When Li2SiSe3 (Imm2, No. 44) is calculated with HSE, the computed direct band gap is 1.807 eV and the direction-averaged hole mass m_h (harmonic mean) is 0.820 mₑ.
When ordered In0.8Al0.2As (I-4m2, No. 119) is calculated with GW (G₀W₀@r2SCAN), the computed direct band gap is 0.795 eV.
We ran HSE06+D3 on CaMn2O8 (P-3m1, No. 164) (remark: doubtful: it relaxed to a cell whose proportions differ from the given one's by over 8%) and found that its computed direct band gap is 3.191 eV.
When H3BOF4 (P-1, No. 2) (at 6 GPa) is calculated with v2-sregTM, the computed direct band gap is 8.668 eV.